Formula	Case	Method	Remark	¹⁷O quadrupolar coupling constant C_Q [MHz]	Quadrupole asymmetry parameter η
amorphous InGaZnO₄	O atom (bonded to 1 In, 2 Ga and 1 Zn at 1.88 to 2.18 Å), pristine, quenched model 7	r2SCAN meta-GGA	such values missed their lab check; a learned potential made the glass	-3.16	0.28